First-principles data

## the reaction Rh(Cp)* + O* → Rh(cyclo[CCHCHCHCH])* + OH* on Rh(111)
harmonic transition-state theory on optB88-vdW//rev-vdW-DF2 results
remark: the same calculation in rev-vdW-DF2 missed its lab check on barriers; an adsorbate's ring lies on the surface, and has nearly left its metal
log10(k_rev/s⁻¹) at 300 °C, per site at unit coverages: 2.5